{"formula": "TlScK2Cl6", "sg": "R3", "case": "ordered, space group R3, 30% unlike pairs", "xc": "PBE0-1/3", "remark": "doubtful: it includes the strain energy of another functional's geometry", "E_rel (reference: R3 ordering, 100% unlike pairs) [meV atom⁻¹]": -1.649}
{"formula": "PbAg2BaSSe3", "sg": "Cm", "xc": "PBEsol", "R(589 nm) [%]": 27.04, "refractive index at 589 nm": 2.807, "extinction coefficient at 589 nm": 0.946, "refractive index at 193 nm": 1.394, "extinction coefficient at 193 nm": 1.858}
{"formula": "HgCu2SiS2Se2", "sg": "Fmm2", "xc": "PBEsol", "calculated Eg [eV]": 0.34}
{"formula": "RuO4 (ruthenium(VIII) oxide)", "sg": "C2/c", "case": "(001) biaxial strain, ε = -1%", "xc": "r2SCAN+rVV10", "CBM effective mass [m_0]": 2.43}
{"formula": "Rh3IrMo8Nb4", "sg": "Cm", "case": "(001) biaxial strain, ε = +3%", "xc": "r2SCAN", "DOS within ~0.4 eV of EF [states/eV per atom]": 1.047, "energy relative to the unstrained structure [meV atom⁻¹]": 42.20, "mean in-plane stress σ∥ (positive = tensile) [GPa]": 13.39}
{"formula": "AlGaPd2Sr", "sg": "I-4m2", "xc": "HSE06", "calculated Eg [eV]": 0.00}
{"formula": "RuPt4NiGe4", "sg": "Amm2", "xc": "r2SCAN", "θD from elastic constants [K]": 285.6}
{"formula": "ordered K0.25Rb0.75LiTe", "sg": "Pmm2", "xc": "HSE06", "ρ_calc [g/cm³]": 3.620, "nearest-neighbor distance averaged over all atoms [Å]": 3.106}
{"formula": "In2Ga3As2Bi3", "sg": "Imm2", "xc": "r2SCAN", "volume per atom [A^3/atom]": 30.5}
{"formula": "InAgOS", "sg": "P21/c", "case": "constrained to the AgGaOS lattice", "xc": "HSE03", "calculated Eg [eV]": 1.09}
{"formula": "LiLuO2", "sg": "I41/amd", "case": "+0.75% biaxial strain in the (110) plane", "xc": "AM05", "volume per atom [A^3/atom]": 11.9}
{"formula": "H4NI", "sg": "P4/nmm", "xc": "rev-vdW-DF2", "formation energy from the elements [eV per atom]": -0.51, "measured": "H4NI (Fm-3m): formation enthalpy = -48.6 kcal/mol"}
{"formula": "Y3RhAgPdGa3", "sg": "P-6", "case": "-0.75% uniaxial strain along [11-20]", "xc": "CHGNet 0.3.0 (machine-learned potential)", "energy relative to the unstrained structure [meV atom⁻¹]": 0.073, "uniaxial tensile stress (negative in compression) [GPa]": -0.120}
{"formula": "PbMgKCs", "sg": "P21/m", "xc": "PBEsol", "formation energy from the elements [eV per atom]": -0.14}
{"formula": "naphthalene (C10H8)", "case": "at 0.5 GPa", "xc": "r2SCAN+D3(BJ)", "lowest zone-center optical phonon frequency (negative if imaginary) [cm^-1]": 67.86}
{"formula": "LiRhSi2", "sg": "P21/m", "case": "on the lattice of MgRhSi2", "xc": "HSEsol", "DOS within ~0.2 eV of EF [states/eV per atom]": 0.254}